DFT results

elementary step CH3OH* → CH3* + OH* on HfN(100) with mixed Hf/N termination; optB88-vdW//rev-vdW-DF2 (remark: not checked against measurements); reaction energy with each species adsorbed separately: -2.21 eV
reaction Co(CH3CH(CH3)NCHCNCH(CH3)CH3)* → Co* + CH3CH(CH3)NCHCNCH(CH3)CH3* on Co/Si-terminated CoSi(100) precovered with 12.8 Si per nm², surface cell area 1.56 nm²; r2SCAN+rVV10//rev-vdW-DF2 (remark: this method puts whole depositions too far uphill; the surface itself rearranges; the layer rearranges into a higher form than its reference, and a lower one may exist; the slab's lower magnetic state isn't used); reaction energy with each species adsorbed separately: -0.21 eV